With LDA, we obtain for the (0001) facet of rhombohedral AgCu3O2 [R-3m] (6.2 Å thick) an electron affinity of 5.02 eV.

Calculations on trigonal Cd6S3TeSe2 [P31m] with HSE06 yield a calculated band gap of 1.43 eV.

With revPBE, we obtain for trigonal AgPtCu [P3m1] a density of states within about 0.4 eV of the Fermi level of 0.404 states/eV per atom.

Calculations on monoclinic TiNb5CrWC4 [Pm] with PET-OMat-S (machine-learned potential) yield a bulk modulus of 226 GPa.